Computed values

We ran TASK on N on Si's site near the interface of HfO2 on Si(001) (1.8 Å into the Si from interface 1, the upper (001) face of Si against HfO2) (remark: one site in one model; a metastable level in HSE06; includes a wider rearrangement of the stack; its rebonding leaves an atom further out short of a bond; the same calculation in HSE06 missed its lab check) and found that its -2/-3 CTL with respect to the VBM of Si is 0.32 eV.
We ran harmonic transition-state theory on r2SCAN+rVV10//rev-vdW-DF2 on NH3* → NH2* + H* on Mo(321) already carrying 3.6 × 10¹⁴ N(CH3)2/cm² (1.11 nm² cell) (remark: the same calculation in rev-vdW-DF2 missed its lab check on clean surfaces' barriers; any barrier to entering the layer is left out) and found that its log10 of the reactive sticking coefficient at 300 °C, neglecting site blocking by the layer is -1.2.
We ran DFT-HSE06 on substitutional K on the Ga site (KGa) in GaSb and found that its minimum K–Sb interatomic distance in charge state 0 is 3.04 Å, its off-center displacement of K (charge state 0) is 1.51 Å, its minimum K–Sb interatomic distance in charge state -2 is 2.99 Å and its off-center displacement of K (charge state -2) is 1.39 Å.
When the reaction Ge-Se + NH3 → Ge-NH2 + H-Se of one molecule with one Ge-Se bond in a-GeSe2 (at one 2.4 Å bond picked for a low product, with the attacked Ge bonded to 4 Se, and the leaving Se to 1 Se and 1 Ge at an angle of 108° to the bond) is calculated with rev-vdW-DF2 on r2SCAN+rVV10 geometries (remark: barely checked against measurements; a learned potential made the glass; probably about 0.2 eV too low, to judge by coupled cluster on molecules; the highest of 2 saddles; a higher saddle may lie on the way), the energy of the activated complex relative to the free gas and the bare glass is 0.45 eV and the reaction barrier measured from the molecule's most stable state beside the bond is 0.24 eV.
We ran rev-vdW-DF2 on the band of the Si-O stretch of OH bonded to Si (mixed with the antisymmetric Si-O stretch of OH bonded to Si; bend of OH bonded to Si; the higher in wavenumber of 2 such; one mode per cell) on SiO2 (amorphous, surface OH: 4.1 nm⁻²) (1.5 nm² cell) (remark: such values missed their lab check in r2SCAN+rVV10; one small patch, and a learned potential made the glass) and found that its harm. freq. is 1044 cm^-1.
We ran HSE06+D3(BJ) on interstitial H near the interface of amorphous HfO2 on monolayer WS2 (0.4 Å into the monolayer WS2 from interface 2, bonded to 1 O at charge +1, bonded to 1 Hf at charge -1) (remark: one site in one model) and found that its nearest-neighbor distance of the H atom, to S, charge state 0 is 1.401 Å, its IAO atomic charge of H for the defect in charge state 0 is 0.04 e and its Hirshfeld spin population of the most spin-polarized atom, W, charge state 0 is 0.54 Bohr magnetons.
We ran r2SCAN on r2SCAN+rVV10 geometries on the reaction As-As + HF → As-F + H-As of one molecule with one As-As bond in a-As2Se3 (lowest found in a search over such bonds) (remark: barely checked against measurements; a learned potential made the glass; probably about 0.2 eV too low, to judge by coupled cluster on molecules) and found that its energy of the activated complex relative to the free gas and the bare glass is 0.89 eV.
We ran r2SCAN+rVV10 on a surface Hf atom (bonded to 6 O, and to C and Zn of the adsorbate; 1.6 Å below the adsorbate-free surface's top heavy atom) beside intact adsorbed ZnMe2 on hydroxylated monoclinic HfO2(-111), with 2.3 terminal OH and 2.3 bridging OH per nm² (coverage 0.76 per nm²) and found that its minimum bond distance r_min(Hf–O) is 2.02 Å, its length of the longest hafnium–oxygen bond is 2.23 Å, its bond length between surface Hf and adsorbate C is 2.58 Å and its bond length between surface Hf and adsorbate Zn is 2.86 Å.